DFT results

- ZrMoS$_4$, freestanding sheet, +2.4% in-plane biaxial strain: PBE (remark: doubtful: the gap is so narrow that the bands may be crossed or inverted) computed band gap 0.04 eV
- Mg$_4$As$_2$O$_9$ (P-3c1, no. 165), ordered P-3c1 structure with 50% unlike-atom pairs: PBE a-axis lattice constant 5.068 Å, lattice constant c 13.71 Å, mass density 4.258 g/cc, nearest-neighbor distance averaged over all atoms 1.902 Å
- InGaAs$_2$ (P6$_3$mc, no. 186), at a pressure of 2 GPa: PET-OMat-S (machine-learned potential) volume per atom 24.0 A^3/atom
- ZrSSe (P3m1, no. 156): PBE+D3(BJ) (remark: doubtful) ⟨ε$_∞$⟩ 12.73